First-principles data

r²SCAN gives a Ga atom (bonded to 5 O at 1.85 to 2.22 Å) in non-crystalline InGaZnO$_{4}$ formed by cooling at 3 kelvin per picosecond (pristine structure from quench run 2) (remark: such values missed their lab check; a learned potential made the glass) a quadrupole coupling C_Q of ⁷¹Ga of -17.6 MHz and a field-gradient asymmetry η of 0.56.
ωB97M-V//ωB97X-D3(BJ) gives the gas-phase dissociative electron attachment e⁻ + Si(NHMe) → Si⁻ + NHMe (remark: not checked against measurements) a thermochemical threshold energy at 0 K of 2.91 eV.